Calculated properties

When cubic FeCo2Zn (Fm-3m) is calculated with WC, the mean density of states in a window of roughly ±0.4 eV centred on E_F is 0.775 states/eV per atom, the spin polarization near the Fermi level is -24.31 % and the maximum atom-resolved spin moment is 2.589 Bohr magnetons.
We ran MACE-MPA-0 (machine-learned potential) on YScTi4Co2 (Pm) (1 + 1 superlattice) and found that its volume per atom is 17.6 A^3/atom.
We ran WC on BaSrAg4Al2 (C2/m) (2 + 2 superlattice) and found that its mean density of states in a window of roughly ±0.4 eV centred on E_F is 0.557 states/eV per atom.
When orthorhombic TaNbV2Cr2 (Imm2) (m/n superlattice, m = 1, n = 1) is calculated with SevenNet-l3i5 (machine-learned potential), the enthalpy of formation is -0.16 eV atom⁻¹.